formula	case	theory	remark	result
aqueous etch step in which acetic acid breaks the In-As bond of the InAs model cluster In(OH)2(H2O)-AsH2	with 3 extra explicit water molecules and 1 M etchant, route where the new group first attaches to the metal	ωB97M-V/SMD//B3LYP-D4	this method missed its lab check; includes the metal's uptake of water; the metal may hold too few waters	relative electronic energy of the pre-reactive complex (separated reactants set to zero) -89.1 kJ/mol; electronic energy of TS1 (In–O bond formation) relative to the isolated reactants -79.5 kJ/mol; electronic energy of the first intermediate (bond intact, new non-water ligand on the metal) relative to the separated reactants -106.4 kJ/mol; electronic energy of the second transition state relative to the separated reactants (In-O forms and H transfer) 13.6 kJ/mol; electronic energy of IM2 (uncleaved, with a new non-water group attached to the metal) relative to the sum of the isolated reactant energies -57.1 kJ/mol; electronic energy of TS3 (In-O bond cleavage) relative to the separated reactants -18.4 kJ/mol
aqueous oxidation of the Ge-Ge bond of GeH2(GeH3)-GeH3 (a cluster model of germanium) by H2O2 with HCl	concerted oxidation pathway, 3 extra explicit waters, 1 mol L⁻¹ pre-associated etchant	ωB97M-V/SMD//B3LYP-D4	this method missed its lab check	relative electronic energy of the pre-reactive complex (separated reactants set to zero) -23.5 kJ/mol; electronic energy change from the isolated reactants to the product complex -390.4 kJ/mol
the aqueous cleavage of the Si-O bond of Si(OH)3-OH by F⁻	3 further explicit waters, etchant at 1 mol/L, associative path	ωB97M-V/SMD//B3LYP-D4	this method missed its lab check	relative electronic energy of the pre-reactive complex (separated reactants set to zero) -61.3 kJ/mol; electronic energy of TS1 (Si–F bond formation) relative to the isolated reactants -40.5 kJ/mol; electronic energy of INT (adduct) relative to infinitely separated reactants -52.1 kJ/mol; E_el(TS2, Si–O breaking and 2 H transfers) − E_el(separated reactants) 1.3 kJ/mol; electronic energy change from the isolated reactants to the product complex -44.3 kJ/mol
the aqueous cleavage of the Ta-O bond of TaO(OH)2-OTaO(OH)2 (a cluster model of Ta2O5) by acid hydrolysis with H3O⁺	6 further explicit waters, etchant at 1 mol/L, hydrolysis	ωB97M-V/SMD//B3LYP-D4	this method missed its lab check; includes the metal's uptake of water; the metal may hold too few waters; forms with a further bridge, which can be much lower, were left out	relative electronic energy of the pre-reactive complex (separated reactants set to zero) -199.3 kJ/mol; electronic activation energy ΔE‡ for breaking the Ta–O bond, referenced to infinitely separated reactants -95.7 kJ/mol; electronic energy change from the isolated reactants to the product complex -140.1 kJ/mol
aqueous Ge(OH)3-H + OH⁻ reaction (Ge-H bond broken)	with 3 extra explicit water molecules and 1 M etchant, via an associative route	ωB97M-V/SMD//B3LYP-D4	this method missed its lab check	relative electronic energy of the pre-reactive complex (separated reactants set to zero) -72.7 kJ/mol; ΔE_el(separated reactants → TS1, Ge–O formation + H transfer) -33.6 kJ/mol; E_el(INT1, adduct) − E_el(separated reactants) -74.0 kJ/mol; ΔE(TS2, Ge–H cleavage) relative to separated reactants 34.5 kJ/mol; ΔE_elec of INT2 (bond broken, new group on the center) vs. separated reactants 20.7 kJ/mol; ΔE(TS3, H transfer) relative to isolated reactants 24.1 kJ/mol
aqueous cleavage of the B-O bond of [BF3-OH]⁻ by HF with H3O⁺	3 additional explicit water molecules, 1 M preassociated etchant, direct pathway without adduct formation	ωB97M-V/SMD//B3LYP-D4	this method missed its lab check	relative electronic energy of the pre-reactive complex (separated reactants set to zero) -58.9 kJ/mol; electronic energy of the transition state relative to the separated reactants (B-F forms, B-O breaks and H transfer) 33.4 kJ/mol; electronic energy change from the isolated reactants to the product complex -86.2 kJ/mol
SiON wet-etch step in which HF and H3O⁺ jointly cleave the Si-O bond of the model cluster Si(NH2)2(OH)-OSiH3 in water	3 extra explicit H2O, [preassociated etchant] = 1 M, associative mechanism	ωB97M-V/SMD//B3LYP-D4	this method missed its lab check	relative electronic energy of the pre-reactive complex (separated reactants set to zero) -89.8 kJ/mol; ΔE_el(separated reactants → TS1, Si–F formation + 2 H transfers) -88.3 kJ/mol; E_el(INT1, adduct) − E_el(separated reactants) -148.5 kJ/mol; electronic energy ΔE of the second TS (transfer of 2 H) measured from the separated reactants -137.5 kJ/mol; electronic energy of the addition intermediate Int2 relative to the separated-reactant asymptote -191.6 kJ/mol; electronic energy of the third transition state (formation of the Si–O bond) with respect to the isolated reactants -170.2 kJ/mol
aqueous cleavage of the Si-N bond of SiCl(OH)2-NHSiH3 (a cluster model of nitride with leftover Cl) by water	3 additional explicit water molecules, pure water, associative mechanism	ωB97M-V/SMD//B3LYP-D4	this method missed its lab check	relative electronic energy of the pre-reactive complex (separated reactants set to zero) -40.7 kJ/mol; electronic energy of TS1 (Si–O bond formation) relative to the isolated reactants -17.5 kJ/mol; E_el(INT1, adduct) − E_el(separated reactants) -37.4 kJ/mol; electronic energy of TS2 (H transfer) relative to the separated reactants -4.2 kJ/mol; electronic energy of the addition intermediate Int2 relative to the separated-reactant asymptote -10.2 kJ/mol; ΔE(TS3, H transfer) relative to isolated reactants -4.6 kJ/mol